- C<sub>16</sub>H<sub>15</sub>ClN<sub>2</sub>OS in P-1, #2: DFT-HSE06 calculated E<sub>g</sub>^dir 3.44 eV, calculated E<sub>g</sub>^SOC 3.44 eV
- UAmO<sub>4</sub> in R-3m, #166: DFT-HSE06 calculated E<sub>g</sub>^dir 2.44 eV
- Na<sub>6</sub>P<sub>4</sub>O<sub>10</sub>·4H<sub>2</sub>O in P-1, #2: DFT-HSE06 calculated E<sub>g</sub>^dir 4.96 eV, calculated E<sub>g</sub>^SOC 4.96 eV
- Na2GaBS4 in I-4: DFT-HSE06 calculated E<sub>g</sub>^dir 4.29 eV, calculated E<sub>g</sub>^SOC 4.29 eV
- Cs<sub>4</sub>U<sub>2</sub>V<sub>2</sub>O<sub>13</sub> in Pmmn, #59: DFT-HSE06 calculated E<sub>g</sub>^dir 3.96 eV, calculated E<sub>g</sub>^SOC 3.42 eV, calculated direct gap E<sub>g</sub>,dir with spin-orbit coupling included 3.42 eV
- GdYAg<sub>2</sub>O<sub>4</sub> in P-3m1, #164: DFT-HSE06 calculated E<sub>g</sub>^dir 3.85 eV
- C<sub>3</sub>H<sub>4</sub>Cl<sub>2</sub>CuN<sub>2</sub>S in P2<sub>1</sub>/c, #14: DFT-HSE06 calculated E<sub>g</sub>^dir 3.40 eV
- PbGa<sub>2</sub>NpBr<sub>8</sub> in P2/m, #10: r2SCAN+rVV10 calculated E<sub>g</sub>^dir 0.73 eV, calculated E<sub>g</sub>^SOC 0.71 eV
- K<sub>2</sub>PuCl<sub>5</sub> in Pnma, #62: r2SCAN+U calculated E<sub>g</sub>^dir 1.84 eV, calculated E<sub>g</sub>^SOC 1.67 eV
- SrGaOsO<sub>6</sub> in P312, #149: DFT-r2SCAN calculated E<sub>g</sub>^dir 0.36 eV, calculated E<sub>g</sub>^SOC 0.14 eV
- C16H19FO in P21: DFT-HSE06 calculated E<sub>g</sub>^dir 4.85 eV, calculated E<sub>g</sub>^SOC 4.80 eV
- LiSr3As2H in Pnma: DFT-HSE06 calculated E<sub>g</sub>^dir 2.26 eV, calculated E<sub>g</sub>^SOC 2.11 eV
- Fr<sub>2</sub>SnI<sub>6</sub> in Fm-3m, #225: DFT-HSE06 calculated E<sub>g</sub>^dir 0.83 eV, calculated E<sub>g</sub>^SOC 0.68 eV, calculated direct gap E<sub>g</sub>,dir with spin-orbit coupling included 0.68 eV
- LiAgPbBr<sub>4</sub> in Imma, #74: DFT-HSE06 calculated E<sub>g</sub>^dir 3.91 eV, calculated E<sub>g</sub>^SOC 3.32 eV, calculated direct gap E<sub>g</sub>,dir with spin-orbit coupling included 3.45 eV
- CuGaHfSe3 in Cmcm: DFT-HSE06 calculated E<sub>g</sub>^dir 1.28 eV, calculated E<sub>g</sub>^SOC 1.17 eV, calculated direct gap E<sub>g</sub>,dir with spin-orbit coupling included 1.21 eV
- SrCaSn<sub>2</sub>Br<sub>8</sub> in P2/m, #10: r2SCAN+rVV10 calculated E<sub>g</sub>^dir 2.76 eV, calculated E<sub>g</sub>^SOC 2.68 eV
- CeErSe<sub>3</sub> in Cmcm, #63: DFT-HSE06 (remark: 4f levels left out) calculated E<sub>g</sub>^dir 1.56 eV
- quadruple perovskite CeCu3Cr4O12: DFT-HSE06 calculated E<sub>g</sub>^dir 0.71 eV
- CuPd<sub>3</sub>F<sub>9</sub> in Cc, #9: DFT-HSE06 calculated E<sub>g</sub>^dir 2.52 eV
- ordered Cs<sub>2</sub>Te<sub>0.5</sub>Se<sub>0.5</sub> in P4/mmm, #123: DFT-HSE06 calculated E<sub>g</sub>^dir 2.63 eV, calculated E<sub>g</sub>^SOC 2.49 eV, calculated direct gap E<sub>g</sub>,dir with spin-orbit coupling included 2.49 eV
- Ba<sub>2</sub>BiGaO<sub>6</sub> in Fm-3m, #225: DFT-HSE06 calculated E<sub>g</sub>^dir 0.31 eV, calculated E<sub>g</sub>^SOC 0.35 eV, calculated direct gap E<sub>g</sub>,dir with spin-orbit coupling included 0.35 eV
- Cs<sub>2</sub>LiIrCl<sub>6</sub> in P-3m1, #164: DFT-HSE06 calculated E<sub>g</sub>^dir 3.59 eV, calculated E<sub>g</sub>^SOC 3.46 eV, calculated direct gap E<sub>g</sub>,dir with spin-orbit coupling included 3.46 eV
- C<sub>12</sub>H<sub>20</sub>Cl<sub>2</sub>CuN<sub>4</sub>O<sub>12</sub> in P-1, #2: DFT-HSE06 calculated E<sub>g</sub>^dir 4.19 eV
- wurtz-kesterite Ag<sub>2</sub>FeSiS<sub>4</sub>: DFT-HSE06 calculated E<sub>g</sub>^dir 2.90 eV